Simulation summary

| crystal | functional | remark | result |
|---|---|---|---|
| WZn/a-ZrO2 | r2SCAN | a learned potential made the glass | Φm of the separated electrode 4.137 eV; unrelaxed work of adhesion 1.244 J m-2 |
| crystalline Nb3TiN4/a-HfO2, interfacial oxygen 4.5 nm⁻² | r2SCAN | a learned potential made the glass | Φm of the separated electrode 6.369 eV |
| crystalline PdTi/a-HfO2, interfacial oxygen 2 nm⁻² | r2SCAN | a learned potential made the glass | Φm of the separated electrode 4.185 eV; unrelaxed work of adhesion 3.432 J m-2 |
| crystalline Cu3Ni/a-Al2O3, interfacial oxygen 4.5 nm⁻² | r2SCAN | a learned potential made the glass | Φm of the separated electrode 6.141 eV; unrelaxed work of adhesion 2.083 J m-2 |
| crystalline MoTa/a-HfSiO4, interfacial oxygen 7 nm⁻² | r2SCAN | a learned potential made the glass | Φm of the separated electrode 5.000 eV; unrelaxed work of adhesion 1.313 J m-2 |
| crystalline Zr3TiN4 on amorphous Al2O3 with 4.5 O/nm² between them | r2SCAN | a learned potential made the glass | Φm of the separated electrode 5.413 eV |
| crystalline Mo3TiN4/a-HfO2, interfacial oxygen 2 nm⁻² | r2SCAN | a learned potential made the glass | Φm of the separated electrode 4.837 eV; unrelaxed work of adhesion 3.654 J m-2 |
| Mo3Au/a-Al2O3 | r2SCAN | a learned potential made the glass | Φm of the separated electrode 4.344 eV; unrelaxed work of adhesion 1.457 J m-2 |